## hexagonal Ti4Zn3 (#191)
r²SCAN results
magnetic moment per atom: 0.1 μB per atom

## monoclinic Ag2CuHgF6 (#14)
r2SCAN+U results
magnetic moment per atom: 0.1 μB per atom

## trigonal Ra3CaAm2O9 (#164)
r²SCAN results
magnetic moment per atom: 0.0 μB per atom

## monoclinic Cs3LiU2Se6 (#12)
r2SCAN+rVV10 results
magnetic moment per atom: 0.3 μB per atom

## trigonal RbRuTeO6 (#149)
r²SCAN results
magnetic moment per atom: 0.0 μB per atom

## tetragonal BaNiRhGe2 (#119)
r²SCAN results
magnetic moment per atom: 0.0 μB per atom

## tetragonal Pa2MoO6 (#139)
r²SCAN results
magnetic moment per atom: 0.0 μB per atom

## orthorhombic Y7SbSe5 (#63)
r2SCAN+rVV10 results
magnetic moment per atom: 0.1 μB per atom

## LiFeF5 (C2/c)
r2SCAN+U results
magnetic moment per atom: 0.0 μB per atom

## Zr4FeRh3 (P4/mmm)
r²SCAN results
magnetic moment per atom: 0.0 μB per atom

## monoclinic Ta2NbS6 (#12)
r2SCAN+rVV10 results
magnetic moment per atom: 0.0 μB per atom

## monoclinic Ba2MnZrS6 (#14)
r²SCAN results
magnetic moment per atom: 0.0 μB per atom